Q: What does DFT (PBE) give for CoPt₂Ni [Cmmm] (under biaxial strain of +2% in the (010) plane, other dimensions fixed)?
A: The net magnetic moment μ is 0.89 μB/atom.

Task: estimate the WC result for LiAuO [Fddd].
Answer: theoretical band-gap energy 0.67 eV

Task: estimate the DFT (PBEsol) result for Li₂TaNbO₆ [R3] (+1.6% [0001] uniaxial strain).
Answer: direction-averaged hole mass mh (harmonic mean) 1.786 m_e

Task: estimate the r2SCAN meta-GGA result for FeNiB [Ima2].
Answer: net magnetic moment μ 0.89 μB/atom

Task: estimate the PBE+D3(BJ) result for S [Pbam] (+1% uniaxial strain along [001]).
Answer: lattice parameter c 2.551 Å, crystallographic density Dx 2.561 g/cm³ and mean transverse strain ε_trans -0.113 %
Measurements on unstrained S (Fddd) find a density of 2 g/cm³ (293 K).

Q: What does r2SCAN meta-GGA give for In₂O₃ [C2/m] (under biaxial strain of +2% in the (100) plane, other dimensions fixed)?
A: The mean NN distance is 2.111 Å, the minimum first-shell distance around In is 2.074 Å and the distance from In to its farthest first-shell neighbor is 2.363 Å.

Q: What does DFT (PBEsol) give for wurtzite GaSb [P63mc]?
A: The atomic volume is 28.5 Å³ per atom.

Task: estimate the DFT (PBEsol) result for In₃Ga₃P₂As₄ [Pm].
Answer: lattice constant a 7.117 Å, unit cell dimension b 4.096 Å, lattice parameter c 10.06 Å, crystallographic density Dx 5.179 g/cm³, mean NN distance 2.454 Å and interaxial angle β in the conventional cell 90.01 degrees

Task: estimate the PET-OMAD-S (machine-learned potential) result for NbVSe₅ [Pmn2₁] (remark: doubtful: it relaxed to a cell whose proportions differ from the given one's by over 8%).
Answer: atomic volume 25.3 Å³ per atom

Task: estimate the PBE+U result for Gd₄Pt₁₅Pd [P4/mmm].
Answer: lattice constant a 4.116 Å and lattice parameter c 20.56 Å

Q: What does DFT (PBEsol) give for ScCd3C [Pm-3m] (on the lattice of ScAg3C) (remark: doubtful)?
A: The DOS within ~0.2 eV of EF is 0.361 states/eV per atom.

Task: estimate the LAK result for MgSe [P6₃mc].
Answer: electron band mass 0.23 m_e

Q: What does DFT (PBEsol) give for WAl₂ [Fm3̄m]?
A: The DOS within ~0.2 eV of EF is 1.140 states/eV per atom and the mean magnitude of the group velocity on the Fermi surface is 3.805 10⁵ m/s.

Task: estimate the DFT (PBEsol) result for LuNi₅ [P6/mmm] ((112̄0) in-plane biaxial strain of +2.4%).
Answer: DOS within ~0.2 eV of EF 1.063 states/eV per atom, spin polarization around the Fermi energy -25.65 %, largest on-site spin moment 0.340 Bohr magnetons, energy difference ΔE with respect to the unstrained lattice 13.82 meV per atom and mean biaxial stress (tension positive) 7.029 GPa

Task: estimate the DFT (PBE) result for InLiO [P4/mmm] (+1.5% biaxial strain in the (001) plane, other dimensions held).
Answer: softest optical mode frequency at q = 0 (negative if unstable) 63.06 cm-1

Task: estimate the PET-MAD-S 1.6+D3(BJ) (machine-learned potential) result for YSc2N3 [Immm].
Answer: E_form -2.17 eV/atom

Q: What does DFT (PBE) give for LiNbS3 [R3c] (remark: without LO-TO splitting)?
A: The top zone-centre optical mode is 437 cm-1.

Q: What does DFT (PBE) give for AuCu₅Sn₆ [C2/m]?
A: The atomic volume is 20.1 Å³ per atom.

Task: estimate the PET-MAD-S 1.6 (machine-learned potential) result for SnGe [P6₃mc].
Answer: atomic volume 29.1 Å³ per atom

Task: estimate the GFN1-xTB (tight binding) result for WMo₃S₈ [Pmm2] ((010) in-plane biaxial strain of +1%) (remark: doubtful: it relaxed to a cell whose proportions differ from the given one's by over 8%).
Answer: theoretical band-gap energy 0.86 eV

Task: estimate the DFT (PBE) result for HfNbO₄ [C2/m].
Answer: crystallographic density Dx 6.882 g/cm³, mean NN distance 2.021 Å, lattice constant a 10.73 Å, unit cell dimension b 4.107 Å, lattice parameter c 7.888 Å and interaxial angle β in the conventional cell 111.4 degrees

Task: estimate the SCAN result for Al₃BN₄ [P3m1] (under an applied pressure of 6 GPa).
Answer: theoretical smallest valence-to-conduction band gap at the same k-point 5.351 eV

Task: estimate the DFT (PBE) result for Li₆TeO₆ [R3̄] ((0001) in-plane biaxial strain of +1.2%).
Answer: electron band mass 0.73 m_e

Task: estimate the CHGNet 0.3.0 (machine-learned potential) result for perovskite RbMnF₃ [Pm3̄m] ((001) in-plane biaxial strain of -2%).
Answer: energy difference ΔE with respect to the unstrained lattice 5.106 meV per atom and mean biaxial stress (tension positive) -2.709 GPa